Calculated properties

An O atom (bonded to H and C, and to Zn of the surface; donating an H bond to O) of intact adsorbed EtOH on wurtzite ZnO(10-10) fluorinated to 11.9 F/nm² (surface coverage 0.75 nm⁻²) was studied in r²SCAN+rVV10 (remark: the surface is metastable, as it has a lower form), where its O-H bond distance equals 1.00 Å, its O-C bond distance equals 1.45 Å, its bond length between adsorbate O and surface Zn equals 2.01 Å, its hydrogen-bond distance from the donated H to the O acceptor equals 1.63 Å and its height z (z = 0 at the top heavy atom of the adsorbate-free surface) equals 0.0 Å.
Within r²SCAN+rVV10, an O atom (in C7H12HfNO; bonded to H and Hf, and to Zr of the surface) of the adsorbed product of the step O-Hf(C5H5)(NMe2)2* + H2O → O-Hf(C5H5)(NMe2)(OH)* + HNMe2 (earlier: HfCp(NMe2)3 binds at O-H and loses NMe2 as HNMe2) on hydroxylated monoclinic ZrO2(001), with 7.5 bridging OH per nm² (coverage 0.93 per nm²) (remark: the product may have lower forms) is found to have an O-H bond distance of 0.96 Å, an O-Hf bond distance of 2.07 Å, a bond length between adsorbate O and surface Zr of 2.27 Å and a height z (z = 0 at the top heavy atom of the adsorbate-free surface) of 0.8 Å.